Simulation summary

[DD-PBE0 on HSE06 geometries] hexagonal gallium(III) nitride, lithium at the gallium position, charge +1, spin 3/2, about Cs symmetry, nucleus: Ga with 4 N at 1.92 to 1.96 Å, 3.84 Å from the atom with the most spin, mean of 3 alike (remark: a lower, rearranged state exists; the ground state is unsure; the isotropic part lacks core polarization): A_iso(⁶⁹Ga) = -15.4 MHz, ⁶⁹Ga anisotropic hyperfine parameter b (A∥ = a + 2b) = 0.73 MHz